Simulation summary

crystal  space group  method  width of the energy range where the principal components of Re ε differ in sign [eV]  ⟨ε2^inter⟩ (800–2500 nm)
tetragonal CuCoZr₆  I4/mmm  DFT (r2SCAN)  0.00  55
Ca4NiSn8  Pmm2  DFT (r2SCAN)  0.00  55
monoclinic Zn₃Pd₂Ca₄  C2/m  DFT (r2SCAN)  0.00  39
Cu6InAl  Pmm2  DFT (r2SCAN)  0.00  21
Y3Mg3PtAl2  P-62m  DFT (r2SCAN)  0.00  36
hexagonal Ti₃N₂S  P6₃/mmc  DFT (r2SCAN)  0.00  65
orthorhombic Co₅Y₂B₄  Fmmm  DFT (r2SCAN)  0.00  35
tetragonal Sn₃ZnPt₄Ca₂  P4̄m2  DFT (r2SCAN)  0.00  37
tetragonal AgCu₃  I4/mmm  DFT (r2SCAN)  0.00  1.2
tetragonal Ga₂Pt₂Sr  I4/mmm  DFT (r2SCAN)  0.00  37
orthorhombic AlMg  Pmma  DFT (r2SCAN)  0.00  55
rhombohedral PdAg₃F₈  R3̄m  DFT (r2SCAN)  0.08  3.0
La3MgZn4  R-3m  DFT (r2SCAN)  0.00  41
rhombohedral Al₂Ag₇Sr₃  R3̄m  DFT (r2SCAN)  0.00  57
Sr5Au5Zn2  C2/m  DFT (r2SCAN)  0.00  35
hexagonal Fe₃YSi₂  P6₃/mmc  DFT (r2SCAN)  0.00  32